## manganese tin sulfide MnSnS4 (space group P2/m), under +1.5% shear between [010] and [001]
rVV10 results
magnetic moment: 0.47 Bohr magnetons per atom

## Si3C (space group P-3m1), +3% uniaxial strain along [11-20], other dimensions held
GFN1-xTB (tight binding) results
lowest Γ-point phonon frequency excluding acoustic modes (imaginary reported as negative): 62.86 cm^-1

## YHTeSe (space group Pm)
rVV10 results
mean atomic volume: 27.3 A^3/atom

## yttrium palladium phosphide YPd2P2 (space group P4/mmm)
DFT (PBEsol) results
lowest Γ-point phonon frequency excluding acoustic modes (imaginary reported as negative): 42.36 cm^-1